Calculated properties

* In₂Er₆N (Fm3̄m, No. 225), on the lattice of La6In2N: r2SCAN meta-GGA (remark: doubtful) average DOS within approximately ±0.2 eV of the Fermi level 1.953 states/eV per atom
* dinickel germanide (Ni₂Ge) (P4/nmm, No. 129): LDA (VWN) average DOS within approximately ±0.2 eV of the Fermi level 0.266 states/eV per atom
* Co₂YSb₂ (I4/mmm, No. 139): HSE12s average DOS within approximately ±0.2 eV of the Fermi level 0.470 states/eV per atom, near-E_F spin polarization -9.16 %, largest single-site spin moment (m_max) 1.759 μB
* SnIn₂Pd₄Ca (R3̄m, No. 166): r2SCAN meta-GGA (remark: without LO-TO splitting) highest phonon wavenumber at q = 0 (without LO–TO splitting) 218 cm-1
* BaBiO3 (P-1): HSE06 hybrid DFT (remark: doubtful) calculated min. direct gap 1.565 eV
* AgCo₆Ni (P4/mmm, No. 123): PBEsol+DMFT largest paramagnetic-state d-shell local moment at long times 1.275 μB, largest equal-time local magnetic moment of any d shell 1.746 μB, mass enhancement factor 3.063
* TiFeLa₂Se₆ (Fm3̄m, No. 225): DFT (PBEsol) average DOS within approximately ±0.2 eV of the Fermi level 0.601 states/eV per atom, near-E_F spin polarization -36.04 %
* manganese (Mn) (Fm3̄m, No. 225), at 10 GPa: PBEsol+SOC calculated band gap 0.00 eV [lab value: Mn (β, P4132) at ambient pressure: band gap 0 eV (metallic, no gap)]
* CrTi₃C₄ (R3̄m, No. 166): SevenNet-0 (machine-learned potential) polycrystalline shear modulus in the Voigt-Reuss-Hill approximation 137.3 GPa, E_VRH 354.9 GPa, elastic stiffness c11 454.2 GPa, elastic stiffness c12 183.4 GPa, elastic stiffness c13 215.3 GPa, elastic stiffness c33 430.2 GPa
* BaRh2Ge2 (I4/mmm): r²SCAN+rVV10 (remark: doubtful: it includes the strain energy of another functional's geometry) E_f -0.83 eV atom⁻¹
* Ge₅Se₇ (C2/m, No. 12), on the lattice of Sn5Se7: DFT (PBEsol) (remark: doubtful: the average over energy may be far from the value at the Fermi level itself, and can even change the other way) average DOS within approximately ±0.4 eV of the Fermi level 0.384 states/eV per atom
* Al₃Ag₄Co (R3m, No. 160), spins alternating (0001) planes: DFT (PBEsol) net magnetic moment μ 0.00 μB per atom
* Cu₅AuPt₄ (P4/mmm, No. 123): EAM (force field) bulk elastic modulus 177 GPa
* SbSe₂ (C2/m, No. 12), started as C2: SCAN0 calculated min. direct gap 2.031 eV
* CuPt₄Cr₃ (P4/mmm, No. 123): DFT (PBEsol) (remark: not the ground state) bulk elastic modulus 266 GPa
* Cu2Ga3Sn (Cmmm): r2SCAN meta-GGA E_f 0.19 eV atom⁻¹
* CdRhSr₂N (P4/mmm, No. 123), +1% uniaxial strain along [001]: DFT (PBEsol) average DOS within approximately ±0.2 eV of the Fermi level 0.399 states/eV per atom, strain-induced change in total energy 1.505 meV atom⁻¹, tension-positive uniaxial stress 2.309 GPa
* PbB₂HfO₆ (R3̄, No. 148): HSEsol calculated band gap 5.47 eV
* PtSiGe (Imma, No. 74): MACE-MPA-0 (machine-learned potential) polycrystalline shear modulus in the Voigt-Reuss-Hill approximation 31.01 GPa, E_VRH 86.58 GPa, frequency of the highest optical mode at Γ in the computed cell 311.8 cm-1, relative energy vs. P4/nmm ordering 38.40 meV atom⁻¹, Poisson's ratio (Voigt–Reuss–Hill average) 0.396, v_L (polycrystal) 4.400 km/s
* SrLa2Nb2O9 (I4/mmm): HSE06 hybrid DFT D_calc 5.930 g/cm3, average distance from each atom to its closest neighbor 2.106 Å, a-axis lattice constant 3.940 Å, c-axis length 25.09 Å, average Sr-site bond length (12 nearest neighbors) 2.761 Å
* Al₆Co₅ (Immm, No. 71): PET-OMat-S (machine-learned potential) (remark: without LO-TO splitting) highest phonon wavenumber at q = 0 (without LO–TO splitting) 393 cm-1
* inverse Heusler Mn2CoGe (F-43m), -1.5% biaxial strain in the (001) plane: DFT (PBEsol) atomic orbital magnetic moment (most magnetic element) 0.018 μB, strain-induced change in total energy 3.017 meV atom⁻¹, average in-plane stress (tensile positive) -2.878 GPa
* Cd4ZnS5 (R3m), +2.4% biaxial strain in the (0001) plane: r2SCAN meta-GGA calculated band gap 1.53 eV
* Al₃Nb₄ (I4/mmm, No. 139), -3% biaxial strain in the (001) plane: r2SCAN meta-GGA average DOS within approximately ±0.2 eV of the Fermi level 0.811 states/eV per atom, strain-induced change in total energy 26.96 meV atom⁻¹, average in-plane stress (tensile positive) -8.217 GPa